DFT results

Calculations on monoclinic Sn2TaSe4Te2 in C2/m with r2SCAN+D3(BJ) yield a density of states N(E) averaged over approximately EF ± 0.2 eV of 0.314 states/eV per atom.